α-Al2O3 in R-3c, Sr on Al's site / DD-RSH-CAM / shortest Sr–O bond length, q = +1: 2.16 Å / strontium displacement from the lattice site in the +1 charge state: 0.50 Å / shortest Sr–O bond length, q = 0: 2.15 Å / strontium displacement from the lattice site in the 0 charge state: 0.50 Å / shortest Sr–O bond length, q = -1: 2.14 Å / strontium displacement from the lattice site in the -1 charge state: 0.47 Å